First-principles data

Formula, System, Functional, Remark, Vibrational frequency in the harmonic approximation [cm-1]
"SiO₂ (amorphous, surface OH: 4.1 nm⁻²)", "band of the rock of CH3 bonded to C (mixed with the rock of CH3 bonded to N; one mode per cell) at the reacting site after the step (O)2Hf(NEtMe)2* + H2O → (O)2Hf(NEtMe)(OH)* + HNEtMe (earlier: Hf(NEtMe)4 binds at O-H and loses NEtMe as HNEtMe, then the grafted group loses NEtMe as HNEtMe to another O-H), computational cell 1.5 nm² in area", DFT-PBEsol, "such values missed their lab check in r2SCAN+rVV10; one small patch, and a learned potential made the glass; the product may have lower forms", 1057